First-principles data

1. Ag15 Al16 In1 S8 Se24 (#1): r2SCANh atomic volume 23.9 Å3/atom
2. Cs1 Cu1 S3 Si1 (#4): r2SCAN+rVV10 atomic volume 26.0 Å3/atom
3. Ba2Pb2ZnO7 (P-421m): r2SCAN atomic volume 18.8 Å3/atom
4. Hf3TiGe7TcF32 (Cm): r2SCAN+rVV10 atomic volume 14.9 Å3/atom